Calculated properties

| crystal | symmetry | system | theory | Mg vacancy migration barrier along the lowest-energy path [eV] |
|---|---|---|---|---|
| orthorhombic MgSiN2 | Pna21 | ion: Mg, by: vacancy, directions: 1 | r²SCAN (on a learned potential's structures, which DFT didn't relax again where its forces were small, with any size correction from that potential's own relaxations) | 0.62 |